Relaxed structures from a DFT study of these cases:
- tricarbonyl(cycloheptatriene)molybdenum adsorbed on a full inhibitor layer of aniline (bound by aniline → C6H6N* + ½ H2; 4.5 per nm²) on bare TiN(100)
- the reaction Mo(cht)(CO)3 → C10H7MoO3* + H* (by C-H scission, on the surface's metal atoms; Mo(cht)(CO)3 = tricarbonyl(cycloheptatriene)molybdenum) at a full inhibitor layer of aniline (bound by aniline → C6H6N* + ½ H2; 4.5 per nm²) on bare TiN(100)
- the reaction Mo(cht)(CO)3 → Mo(cht)(CO)2* + CO* (Mo(cht)(CO)3 = tricarbonyl(cycloheptatriene)molybdenum) at a full inhibitor layer of aniline (bound by aniline → C6H6N* + ½ H2; 4.5 per nm²) on bare TiN(100)
- the reaction [C6H6N]* + Mo(cht)(CO)3 → [C6H6N]Mo(cht)(CO)2* + CO (Mo(cht)(CO)3 = tricarbonyl(cycloheptatriene)molybdenum) at a full inhibitor layer of aniline (bound by aniline → C6H6N* + ½ H2; 4.5 per nm²) on bare TiN(100)
- tricarbonyl(cycloheptatriene)molybdenum adsorbed on a full inhibitor layer of aniline (bound by aniline → C6H6N* + ½ H2; 4.5 per nm²), less one molecule per cell, on bare TiN(100)
- the reaction [C6H6N]* + Mo(cht)(CO)3 → [C6H6N]Mo(cht)(CO)2* + CO (Mo(cht)(CO)3 = tricarbonyl(cycloheptatriene)molybdenum) at a full inhibitor layer of aniline (bound by aniline → C6H6N* + ½ H2; 4.5 per nm²), less one molecule per cell, on bare TiN(100)
- the reaction Mo(cht)(CO)3 → Mo(cht)(CO)2* + CO* (and then CO leaves to the gas; Mo(cht)(CO)3 = tricarbonyl(cycloheptatriene)molybdenum) at a full inhibitor layer of aniline (bound by aniline → C6H6N* + ½ H2; 4.5 per nm²), less one molecule per cell, on bare TiN(100)
- the reaction Mo(cht)(CO)3 → C10H7MoO3* + H* (by C-H scission, on the surface's metal atoms; Mo(cht)(CO)3 = tricarbonyl(cycloheptatriene)molybdenum) at a full inhibitor layer of aniline (bound by aniline → C6H6N* + ½ H2; 4.5 per nm²), less one molecule per cell, on bare TiN(100)

They can include metastable forms and reference structures, such as a clean host or a free molecule. Learned potentials proposed many of the starting structures, and made any amorphous part.

A slab (C51H50MoN87O2Ti80), relaxed in r2SCAN+rVV10 with the first 80 atoms held:
271
Lattice="13.3585 0 0 0 13.3585 0 0 0 30" pbc="T T F"
N 0 0 6
N 6.679 0 6
Ti 4.676 0.668 6
Ti 11.355 0.668 6
N 2.672 1.336 6
N 9.351 1.336 6
Ti 0.668 2.004 6
Ti 7.347 2.004 6
N 5.343 2.672 6
N 12.023 2.672 6
Ti 3.34 3.34 6
Ti 10.019 3.34 6
N 1.336 4.008 6
N 8.015 4.008 6
Ti 6.011 4.676 6
Ti 12.691 4.676 6
N 4.008 5.343 6
N 10.687 5.343 6
Ti 2.004 6.011 6
Ti 8.683 6.011 6
N 0 6.679 6
N 6.679 6.679 6
Ti 4.676 7.347 6
Ti 11.355 7.347 6
N 2.672 8.015 6
N 9.351 8.015 6
Ti 0.668 8.683 6
Ti 7.347 8.683 6
N 5.343 9.351 6
N 12.023 9.351 6
Ti 3.34 10.019 6
Ti 10.019 10.019 6
N 1.336 10.687 6
N 8.015 10.687 6
Ti 6.011 11.355 6
Ti 12.691 11.355 6
N 4.008 12.023 6
N 10.687 12.023 6
Ti 2.004 12.691 6
Ti 8.683 12.691 6
Ti 0 0 8.112
Ti 6.679 0 8.112
N 4.676 0.668 8.112
N 11.355 0.668 8.112
Ti 2.672 1.336 8.112
Ti 9.351 1.336 8.112
N 0.668 2.004 8.112
N 7.347 2.004 8.112
Ti 5.343 2.672 8.112
Ti 12.023 2.672 8.112
N 3.34 3.34 8.112
N 10.019 3.34 8.112
Ti 1.336 4.008 8.112
Ti 8.015 4.008 8.112
N 6.011 4.676 8.112
N 12.691 4.676 8.112
Ti 4.008 5.343 8.112
Ti 10.687 5.343 8.112
N 2.004 6.011 8.112
N 8.683 6.011 8.112
Ti 0 6.679 8.112
Ti 6.679 6.679 8.112
N 4.676 7.347 8.112
N 11.355 7.347 8.112
Ti 2.672 8.015 8.112
Ti 9.351 8.015 8.112
N 0.668 8.683 8.112
N 7.347 8.683 8.112
Ti 5.343 9.351 8.112
Ti 12.023 9.351 8.112
N 3.34 10.019 8.112
N 10.019 10.019 8.112
Ti 1.336 10.687 8.112
Ti 8.015 10.687 8.112
N 6.011 11.355 8.112
N 12.691 11.355 8.112
Ti 4.008 12.023 8.112
Ti 10.687 12.023 8.112
N 2.004 12.691 8.112
N 8.683 12.691 8.112
Ti 11.366 0.635 10.242
Ti 4.696 0.655 10.217
N 2.677 1.329 10.24
N 9.358 1.329 10.241
Ti 0.676 2.018 10.229
Ti 7.351 2.001 10.236
N 5.34 2.678 10.242
N 12.018 2.672 10.242
Ti 3.313 3.352 10.223
Ti 9.997 3.353 10.216
Ti 6.055 4.686 10.23
Ti 12.735 4.69 10.227
N 4.006 5.342 10.248
N 10.688 5.343 10.243
Ti 1.96 6.002 10.225
Ti 8.64 6 10.211
Ti 4.695 7.33 10.216
Ti 11.378 7.331 10.216
N 2.677 8.008 10.232
N 9.356 8.012 10.231
Ti 0.672 8.683 10.238
Ti 7.346 8.68 10.22
N 5.338 9.358 10.238
N 12.016 9.353 10.239
Ti 3.312 10.033 10.218
Ti 9.994 10.051 10.22
Ti 6.052 11.372 10.235
Ti 12.724 11.353 10.242
N 4.009 12.022 10.245
N 10.689 12.021 10.249
Ti 1.971 12.678 10.242
Ti 8.652 12.678 10.228
N -0.001 0.006 10.261
N 6.679 0.007 10.262
N 1.339 4.005 10.256
N 8.019 3.998 10.254
N 6.675 6.685 10.253
N 13.356 6.687 10.262
N 1.336 10.682 10.264
N 8.014 10.681 10.255
Ti 9.36 1.339 12.223
Ti 2.674 1.351 12.231
Ti 5.353 2.667 12.225
Ti 12.031 2.669 12.223
Ti 3.998 5.342 12.236
Ti 10.677 5.343 12.227
Ti 2.677 8.026 12.22
Ti 9.341 8.015 12.211
Ti 5.347 9.344 12.22
Ti 12.03 9.351 12.225
Ti 3.993 12.026 12.238
N 4.647 0.671 12.316
N 0.668 2.007 12.333
N 7.355 2.016 12.35
N 3.362 3.331 12.345
N 10.045 3.325 12.332
N 6.007 4.679 12.34
N 2.014 6.015 12.329
N 8.695 6.023 12.3
N 4.646 7.346 12.316
N 11.319 7.347 12.316
N 0.667 8.686 12.339
N 7.347 8.68 12.311
N 3.361 10.006 12.33
N 10.028 9.996 12.308
Ti 10.677 12.011 12.313
N 8.682 12.695 12.316
Ti 13.348 13.352 12.331
N 11.344 0.678 12.364
N 12.679 4.679 12.353
N 12.693 11.34 12.351
N 6.005 11.359 12.357
N 2.011 12.698 12.367
Ti 1.358 3.99 12.529
Ti 8.058 4.005 12.495
Ti 6.65 6.677 12.487
Ti 13.321 6.66 12.512
Ti 1.366 10.672 12.542
Ti 8.028 10.665 12.512
Ti 6.658 13.351 12.508
H 2.27 8.055 14.334
H 9.696 8.444 14.379
O 10.583 11.875 14.424
N 6.565 0.27 14.496
H 2.324 1.502 14.492
N 1.421 4.043 14.503
N 8.244 4.247 14.465
N 6.603 6.923 14.464
N 13.218 6.867 14.497
N 8.083 10.621 14.492
N 1.575 10.678 14.54
O 13.251 0.187 14.624
H 5.336 4.578 14.586
H 5.39 11.242 14.646
H 6.969 1.172 14.735
H 11.929 4.529 14.717
H 7.959 5.207 14.66
H 0.302 7.751 14.736
H 7.088 7.778 14.726
H 9.129 1.704 14.76
H 1.096 4.96 14.804
H 7.669 11.481 14.845
H 1.371 11.601 14.916
C 2.39 8.501 15.317
C 9.278 8.676 15.357
C 12.512 0.287 15.545
C 2.341 2.001 15.458
C 5.37 5.116 15.527
C 2.029 9.847 15.534
C 8.518 9.853 15.534
C 10.7 12.44 15.46
C 1.811 3.301 15.581
C 8.514 3.598 15.626
C 12.033 5.075 15.649
C 12.693 6.321 15.643
C 6.004 6.373 15.571
C 5.426 11.781 15.586
C 6.007 13.065 15.615
C 8.952 2.26 15.677
H 3.01 6.618 16.122
H 10.172 6.939 16.226
C 2.754 7.648 16.347
H 3.254 0.315 16.407
C 9.607 7.844 16.416
C 2.822 1.3 16.551
H 4.464 3.525 16.624
C 4.906 4.512 16.684
H 4.676 10.129 16.701
H 11.111 3.539 16.812
C 11.592 4.51 16.836
C 6.083 7.02 16.82
C 5.033 11.149 16.754
C 6.05 0.368 16.862
H 9.134 0.5 16.868
H 6.428 1.383 16.906
C 9.074 1.598 16.896
C 1.71 3.823 16.891
C 8.318 4.252 16.867
H 8.018 5.294 16.859
C 12.843 6.983 16.881
H 6.546 8 16.872
H 13.336 7.951 16.901
C 8.206 10.197 16.871
C 2.155 10.293 16.868
H 0.25 11.684 16.912
Mo 11.28 0.001 16.987
H 1.276 4.809 17.028
H 7.66 11.114 17.058
H 2.061 11.352 17.07
H 11.584 10.469 17.4
C 2.759 8.096 17.662
C 9.228 8.17 17.713
C 12.976 12.123 17.664
C 2.766 1.861 17.825
C 5.027 5.147 17.916
C 2.465 9.434 17.907
C 8.541 9.363 17.925
C 11.786 11.403 17.917
C 2.178 3.114 17.983
C 11.765 5.168 18.05
C 5.612 6.409 17.969
C 5.128 11.794 17.984
C 5.626 13.095 18.02
C 8.8 2.246 18.101
C 8.445 3.589 18.069
C 12.39 6.413 18.057
H 1.302 13.223 18.391
H 3.01 7.419 18.467
H 9.474 7.508 18.534
H 3.172 1.325 18.675
C 0.291 12.98 18.715
H 0.021 1.84 18.753
H 4.669 4.662 18.817
C 10.768 11.872 18.794
C 12.867 0.893 18.88
H 5.704 6.93 18.917
H 8.234 9.639 18.93
H 2.52 9.828 18.916
H 9.904 11.228 18.901
H 4.824 11.289 18.893
H 5.686 0.272 18.962
H 8.808 1.701 19.033
H 2.105 3.561 18.969
H 8.236 4.123 18.99
H 11.409 4.722 18.971
H 12.526 6.95 18.99
C 11.558 0.909 19.267
C 10.651 13.147 19.35
H 11.111 1.877 19.471
H 0.362 12.45 19.674
H 9.7 13.35 19.83
